Computed values

| crystal | symmetry | system | method | result |
|---|---|---|---|---|
| Pd3In | No. 194 | (0001) surface, 9.1 Å film | r²SCAN | theoretical band gap 0.0 eV |
| Ti2BrI5 | Amm2 | Se substituting for I (site 2 of 3), 1 in 20 | LDA | theoretical gap between filled and empty levels 0.000 eV |